First-principles data

r2SCAN+rVV10 gives the reaction Zn-O + H2S → Zn-SH + H-O of one molecule with one Zn-O bond in InGaZnO4 (amorphous) (at one 1.97 Å bond picked for a low transition state and for a low product, with the attacked Zn bonded to 4 O, and the leaving O to 2 Zn and 2 In at angles of 84°, 113° and 166° to the bond, with the molecule beside it, before it reacts) (remark: a learned potential made the glass; other bonds change too) an attacked-Zn Bader charge of 1.28 e, a Bader charge of the leaving oxygen of -1.28 e, a Bader charge of the sulfur from the molecule of 0.01 e and a q_Bader(transferred H) of -0.01 e.